crystal & space group & system & method & γ$_{surf}$ [J/m2] & experiment \\
\hline
Mg & Fm-3m & (311) surface, 9.5 Å film & r2SCAN & 0.8 & Mg (P63/mmc): mean surface energy = 0.79 J/m² \\